* bare (10-10) face of beta-Si3N4, surface Si atom (bonded to 3 N, and to Cl of the adsorbate; 0.4 Å above the adsorbate-free surface's top heavy atom; one of 2 alike) beside intact adsorbed HfCl4, adsorbed at an areal density of 0.76/nm²: r2SCAN+rVV10 (remark: partly dissociated, with a bond stretched by over 18%; at best metastable, as a reacted form is lower) distance from Si to its nearest bonded N neighbour 1.67 Å, largest bonded Si–N distance 1.77 Å, d(Si–Cl_ads) 2.13 Å
* a-SiO2 with 4.1 surface OH sites per nm², band of the rock of CH3 bonded to C (mixed with the rock of CH2 bonded to C and O; the highest in wavenumber of 3 such; one mode per cell) at the reacting site after the step O-H* + SiMe3(OEt) → O-SiMe2(OEt)* + CH4, simulation cell of 1.5 nm²: GGA-PBEsol (remark: not checked against measurements; one small patch, and a learned potential made the glass; the product may have lower forms) infrared intensity per cell for polarization perpendicular to the surface 17 km/mol
* aqueous [Ir(NH3)2(H2O)4] complex with a net charge of +4, octahedral, S = 1/2: B3LYP-D4/C-PCM with 12 explicit outer waters (remark: a species often fell apart among outer waters) number of hydrogen bonds donated to outer-sphere water molecules 12, count of accepted hydrogen bonds from outer-sphere water 1
* zinc(II) oxide (ZnO), substitutional tellurium impurity at the oxygen site, total magnetic moment 0 μB for q = +2 and 1 μB for q = +1: DD-r2SCAN + one-dimensional multiphonon theory with HSE06 coupling (remark: a lower electronic state was found; one vibration describes it poorly; such values missed their lab check badly, and real capture can be far faster) σp (direct multiphonon, 300 K, q = +1) 2.2e-20 cm²
* RuO2 (P42/mnm), cleavage on the (101) plane, rutile-type structure, cut between atomic planes 0.99 Å apart, with O outermost on both sides: r²SCAN (remark: alternating moments, which are left out, would lower it) cohesive stress at a rigid separation of 1.05 Å 16.5 GPa, cohesive stress at a rigid separation of 1.4 Å 8.80 GPa, cohesive stress at a rigid separation of 1.9 Å 3.68 GPa, cohesive stress at a rigid separation of 2.6 Å 1.16 GPa, cohesive stress at a rigid separation of 3.6 Å 0.18 GPa
* amorphous 1:1:4 indium-gallium-zinc oxide, O atom (bonded to 2 Ga and 2 Zn; to 2 Ga and 1 Zn without the defect; 3.18 Å from the defect) at an O vacancy (charge 0; the missing O was bonded to 4 Zn; nearest metals Zn at 1.6 Å, Zn at 1.7 Å, Zn at 1.8 Å, Zn at 1.8 Å and Ga at 3.5 Å): LAK on r2SCAN geometries (remark: such values missed their lab check; a learned potential made the glass) ¹⁷O C_Q 4.03 MHz
* free-standing fluorite (Fm-3m) CeO2(111) slab with 6 cation layers, 1-by-2 cell, both faces clean: r2SCAN+rVV10 (remark: not checked against measurements) surface formation energy (mean of both faces) 1.1 J/m2, energy above bulk fluorite (Fm-3m) 279.9 meV per cation, size of the vacuum-level shift from one face to the other 0.00 eV
* MgZnO2 (Pmc21) with Nb replacing 6.25% of the Mg atoms, i.e. 1.3×10²¹ Nb atoms per cm³, ordered alloy, periodically repeated neutral dopants, lattice constants fixed at the undoped r2SCAN values, no SOC: r²SCAN (remark: not checked against measurements) mag. moment/dopant 2.02 μB, local magnetic moment of Nb 1.48 μB, magnetic moment on the neighbours of Nb 0.11 μB